## zirconium rhodium germanide (ZrRh6Ge4) in P-6m2
DFT (r2SCAN) results
Zr 4d orbital occupancy per atom: 2.8
Zr 4d-band center vs. EF (occupied states): -2.69 eV
Rh 4d orbital occupancy per atom: 8.4
Rh 4d-band center vs. EF (occupied states): -2.86 eV
Ge 4s orbital occupancy per atom: 1.3
Ge 4s-band center vs. EF (occupied states): -9.66 eV

## magnesium palladium antimonide (MgPd6Sb2) in P-62m
DFT (r2SCAN) results
absolute value of the nuclear quadrupole coupling constant of antimony: 232 MHz
max. NQR freq. (Sb): 69.6 MHz

## barium nickel silicide (BaNi2Si2) in Cmcm
DFT (r2SCAN) results
shear modulus: 40.1 GPa
E: 101 GPa
transverse contraction ratio: 0.26
crystallographic density Dx: 5.23 g/cm³
bulk modulus (K): 65.8 GPa
Ranganathan–Ostoja-Starzewski anisotropy index: 2.5

## V6Mn5Ge in Immm
r²SCAN + spin-orbit coupling results
magnetocrystalline anisotropy constant: 0.044 MJ/m³
magnetocrystalline energy: 0.0041 meV per magnetic atom